DFT results

At the rVV10 level, W2Nb2SeS3Te4 (P3m1) (remark: doubtful: the cell and its end members may not have kept one structure) shows an E_mix (ref. WNbS2Te2 and WNbSe2Te2, both P3m1) of 6.745 meV per atom.